According to DFT (r2SCAN), wurtzite GaN with Mg on 16.7% of the cation sites and Sn on 16.7% of the cation sites (stress-free, one quasi-random Ga32Mg8Sn8N48 cell) (remark: not checked against measurements) has a k_t^2 of 3.2 %.
According to hybrid DFT (HSE06), wurtzite ZnO with 8.33% Na and 8.33% B on the cation sublattice (zero stress, one Zn₄₀Na₄B₄O₄₈ special quasirandom structure (SQS)) (remark: not checked against measurements) has a k_t^2 of 9.6 %.
At the r²SCAN+rVV10 level, wurtzite Zn0.67Mg0.33O with S on 8.33% of the anion sites (stress-free, one quasi-random Zn32Mg16O44S4 cell) (remark: not checked against measurements) shows a k_t^2 of 11.4 %.
According to hybrid DFT (HSE06), wurtzite ZnS with 4.17% Ca on the cation sublattice (zero stress, one Zn₄₆Ca₂S₄₈ special quasirandom structure (SQS)) (remark: not checked against measurements) has a k_t^2 of 0.6 %.